Simulation summary

compound  system  method  remark  on-site force constant of Na along the softest direction [eV/Å²]  on-site IFC of Na (intermediate axis) [eV/Å²]  on-site force constant of Na along the stiffest direction [eV/Å²]
c-boron phosphide  Na_B center, off-site Na, q = +1, total spin moment 1 μB  r²SCAN  rough, as its spin state depends on the k-points; rough, as an atom is too loosely held to be harmonic; its structure depends on the supercell's size  1.6  10.6  12.2